DFT results

transition-state theory on ωB97M-V//r2SCAN+rVV10 with a CCSD(T) cluster correction predicts that the reaction N-SiCl3* + N2H4 → N-SiCl2(NHNH2)* + HCl (co-reactant's ligand exchange; following N-H* + SiCl4 → N-SiCl3* + HCl; the grafted Si is bonded to one NH of the surface) on β-Si3N4(0001) surface with 6.0 NH2/nm² and 6.0 NH/nm² (in-plane supercell area 1.50 nm²) (remark: r2SCAN+rVV10 missed its lab check on barriers; the products lie above the transition state) has a decadic logarithm of the rate per available site in 1/s, from the gas phase over the barrier, at 1 Torr and 100 °C of -2.5, a decadic logarithm of the rate per available site in 1/s, from the gas phase over the barrier, at 1 Torr and 200 °C of -1.8, a decadic logarithm of the rate per available site in 1/s, from the gas phase over the barrier, at 1 Torr and 300 °C of -1.4, a decadic logarithm of the rate per available site in 1/s, from the gas phase over the barrier, at 1 Torr and 400 °C of -1.0, a log10 of the rate constant in s⁻¹ from the adsorbed state at 100 °C of 3.5 and a log10 of the rate constant in s⁻¹ from the adsorbed state at 200 °C of 5.6.

HSE06 + one-dimensional multiphonon theory gives an Au–C defect pair (AuSi–CSi) in diamond cubic Si [Fd-3m] (total spin moment of 1 μB in the 0 charge state and 2 μB in the -1 charge state) (remark: the spin is unsure; other routes probably dominate; such values missed their lab check badly, and real capture can be far faster) a direct non-radiative multiphonon capture cross-section for electrons at 300 K, defect initially in charge state 0 of 7.9e-22 cm², a direct non-radiative multiphonon capture cross-section for electrons at 150 K, defect initially in charge state 0 of 1.3e-23 cm², a direct non-radiative multiphonon capture cross-section for electrons at 450 K, defect initially in charge state 0 of 8.9e-21 cm², an electron capture coefficient Cn at 300 K by direct multiphonon capture, initial charge state 0 of 1.6e-14 cm³/s and a thermal activation energy of σn near 300 K, electron capture at q = 0 of 0.16 eV.